{"formula": "rhombohedral RbTmS2 (10-14)/tetragonal ZnF2 (101) interface, lattice match 2", "xc": "r2SCAN+rVV10", "work of separation [J/m²]": 0.845, "shortest distance across [Å]": 2.08, "interface dipole [eV]": -0.896}
{"formula": "P3121 Se(10-10) on F-43m AlAs(110)", "xc": "r2SCAN+rVV10", "work of separation [J/m²]": 0.556, "shortest distance across [Å]": 2.42, "interface dipole [eV]": -0.277}
{"formula": "InSe (0001) (P63/mmc)/cubic Rb2PtCl6 (111) interface", "xc": "r2SCAN+rVV10", "work of separation [J/m²]": 0.223, "shortest distance across [Å]": 3.45, "interface dipole [eV]": 0.215}
{"formula": "I-42m Cu2CdGeSe4(001) on F-43m AlAs(100)", "xc": "r2SCAN+rVV10", "work of separation [J/m²]": 1.43, "shortest distance across [Å]": 2.34, "interface dipole [eV]": -1.15}